Task: estimate the r2SCAN result for YScZnIn (P4₂/mmc).
Answer: computed E_gap 0.00 eV

Q: What does mTASK give for the (11-20) NaBeP surface (P-6m2) (film thickness 20.1 Å)?
A: The computed E_gap is 1.91 eV.

Q: What does HSE06 give for the (001) TaRh₂ surface (I4₁/amd) (film thickness 12.0 Å)?
A: The computed E_gap is 0.00 eV.

Q: What does HSE06 give for Sc₃AlTe₆ (R-3)?
A: The computed E_gap is 0.78 eV.